Compound & Case & Theory & Remark & Result \\
\hline
tetragonal P42/nmc Hf$_{0.5}$Zr$_{0.5}$O$_{2}$ with Ca substituting 6.25% of the cation sites and charge-compensating vacancies on 3.12% of the O sites & in-plane lattice fixed to the polar phase's (111) plane at 0% biaxial strain, most stable orientation of this phase, one Hf$_{15}$Zr$_{15}$Ca$_{2}$O$_{62}$ special quasirandom structure & r²SCAN+rVV10 & this method missed its lab check; the tetragonal cell is distorted, and is tetragonal only on average & mean static permittivity (at fixed strain) 37.9; static permittivity normal to the film (at fixed strain, with its fourfold axis at about 55° to the film's normal) 31.4; lowest principal static permittivity (at fixed strain) 27.0; middle principal static permittivity (at fixed strain) 32.8; highest principal static permittivity (at fixed strain) 53.7 \\
NaCl-type MgO with 4 Be substituted for Mg per 16 formula units & one quasi-random cell, (001) film at 0% biaxial strain, space group P1, pseudocubic axes a ≤ b, single domain at 0 K and fixed strain & r²SCAN+rVV10 with PBEsol's Born charges and ε∞ & this method missed its lab check; r2SCAN+rVV10 misses the rise in permittivity seen in real (Be,Mg)O films & mean static permittivity 9.60; static permittivity normal to the film 9.92; static permittivity along a 9.22; static permittivity along b 9.63; static permittivity along c 9.95 \\